Computed values

WC predicts that trigonal Nb₂W₃Mo₄ [P3̄m1] has a near-Fermi-level density of states (DOS, window half-width ≈ 0.2 eV) of 0.428 states/eV per atom.

PBEsol predicts that rhombohedral Si₅CSn₄ [R3m] (biaxial ε∥ = -0.5%, (112̄0) plane) has a near-Fermi-level density of states (DOS, window half-width ≈ 0.2 eV) of 0.098 states/eV per atom, a strain-induced change in total energy of 0.574 meV atom⁻¹ and an average in-plane stress (tensile positive) of -0.752 GPa.

WC predicts that tetragonal Mg₃Sc₄Al [P4/mmm] has a near-Fermi-level density of states (DOS, window half-width ≈ 0.2 eV) of 0.983 states/eV per atom.

PBEsol predicts that tetragonal PdGe₃P₄ [I4̄2m] has a near-Fermi-level density of states (DOS, window half-width ≈ 0.2 eV) of 0.066 states/eV per atom.

vdW-DF-cx predicts that Fe4PtPd3 [P4/mmm] has a near-Fermi-level density of states (DOS, window half-width ≈ 0.2 eV) of 0.697 states/eV per atom, a spin polarization P close to the Fermi level of -56.45 % and a max. atomic spin moment ms of 2.922 Bohr magnetons.

LDA gives tetragonal FeNi₅As [P4/mmm] (at 7.5 gigapascals) a near-Fermi-level density of states (DOS, window half-width ≈ 0.2 eV) of 0.560 states/eV per atom, a spin polarization P close to the Fermi level of -25.65 % and a max. atomic spin moment ms of 2.815 Bohr magnetons.

r2SCAN predicts that rhombohedral BaGdS₂ [R3̄m] (-3.6% (0001) biaxial strain, out-of-plane dimension fixed) has a near-Fermi-level density of states (DOS, window half-width ≈ 0.2 eV) of 0.346 states/eV per atom, a mean Fermi speed of 6.571 10⁵ m/s, a spin polarization P close to the Fermi level of -5.58 % and a max. atomic spin moment ms of 6.798 Bohr magnetons.

vdW-DF-cx predicts that rhombohedral tantalum(IV) sulfide [R3̄m] (at 4 gigapascals) has a near-Fermi-level density of states (DOS, window half-width ≈ 0.2 eV) of 0.466 states/eV per atom and a mean Fermi speed of 5.608 10⁵ m/s.

r2SCAN gives tetragonal TaMnPd₆ [P4/mmm] a near-Fermi-level density of states (DOS, window half-width ≈ 0.2 eV) of 0.311 states/eV per atom, a spin polarization P close to the Fermi level of 15.17 %, a max. atomic spin moment ms of 4.370 Bohr magnetons and an orbital part of the moment on the most strongly magnetic element of 0.010 Bohr magnetons.

HSE06 gives hexagonal VPt₃ [P6₃/mmc] (spin-restricted) a near-Fermi-level density of states (DOS, window half-width ≈ 0.2 eV) of 0.834 states/eV per atom and an energy difference E − EFM (reference initialized as FM) of 288.9 meV per V atom.

PBEsol predicts that cubic MnRhCoSi [F4̄3m] (biaxial ε∥ = -1%, (001) plane) has a near-Fermi-level density of states (DOS, window half-width ≈ 0.2 eV) of 0.298 states/eV per atom, a mean Fermi speed of 5.408 10⁵ m/s, a spin polarization P close to the Fermi level of 72.17 %, a max. atomic spin moment ms of 3.275 Bohr magnetons, a MAE (positive for easy axis) of 0.030 meV atom⁻¹ and a magnetocrystalline anisotropy energy density (positive for an easy axis) of 0.409 MJ/m³.

r²SCAN+D3(BJ)-ATM predicts that triclinic CuBiS [P1] has a near-Fermi-level density of states (DOS, window half-width ≈ 0.2 eV) of 0.109 states/eV per atom.

r2SCAN predicts that tetragonal VCu₈ [I4/mmm] (fixed VRh₈ cell) has a near-Fermi-level density of states (DOS, window half-width ≈ 0.2 eV) of 0.511 states/eV per atom, a spin polarization P close to the Fermi level of 19.00 % and a max. atomic spin moment ms of 2.402 Bohr magnetons.

vdW-DF2 gives cubic TaNbCo₄ [F4̄3m] a near-Fermi-level density of states (DOS, window half-width ≈ 0.2 eV) of 1.721 states/eV per atom.

LDA predicts that orthorhombic CdSr₂PtO₅ [Immm] has a near-Fermi-level density of states (DOS, window half-width ≈ 0.2 eV) of 0.190 states/eV per atom.

LDA predicts that Zn3Al4Ga [R-3m] (+3.6% shear strain between [1-100] and [11-20]) has a near-Fermi-level density of states (DOS, window half-width ≈ 0.2 eV) of 0.344 states/eV per atom.

PBEsol gives tetragonal La₂Ir₃RhGe₄ [P4̄m2] (at 5 gigapascals) (remark: doubtful: the k-mesh, or the interpolation on it, may be too coarse) a near-Fermi-level density of states (DOS, window half-width ≈ 0.2 eV) of 0.561 states/eV per atom.

PBEsol gives NiB4 [R-3m] (-0.8% biaxial strain in the (0001) plane) a near-Fermi-level density of states (DOS, window half-width ≈ 0.2 eV) of 0.171 states/eV per atom, a strain-induced change in total energy of 1.327 meV atom⁻¹ and an average in-plane stress (tensile positive) of -3.336 GPa.

rev-vdW-DF2 gives tetragonal Al₄Bi₂SeS [I4̄m2] a near-Fermi-level density of states (DOS, window half-width ≈ 0.2 eV) of 0.284 states/eV per atom.

HSE06 predicts that WVTe4 [Cm] has a near-Fermi-level density of states (DOS, window half-width ≈ 0.2 eV) of 0.310 states/eV per atom.

PBEsol gives orthorhombic Mn₃Co₄Al [Cmmm] a near-Fermi-level density of states (DOS, window half-width ≈ 0.2 eV) of 0.601 states/eV per atom, a spin polarization P close to the Fermi level of 88.93 % and a max. atomic spin moment ms of 2.688 Bohr magnetons.

PBEsol predicts that tetragonal BeCu₂GeO₄ [I4̄] has a near-Fermi-level density of states (DOS, window half-width ≈ 0.2 eV) of 0.539 states/eV per atom.

r²SCAN+SOC gives Sc5Ag4Al [P4/mmm] (+0.75% biaxial strain in the (100) plane) a near-Fermi-level density of states (DOS, window half-width ≈ 0.2 eV) of 0.650 states/eV per atom.

r2SCAN gives orthorhombic Fe₂Co₅ [Immm] a near-Fermi-level density of states (DOS, window half-width ≈ 0.2 eV) of 0.696 states/eV per atom, a spin polarization P close to the Fermi level of -63.35 % and a max. atomic spin moment ms of 2.792 Bohr magnetons.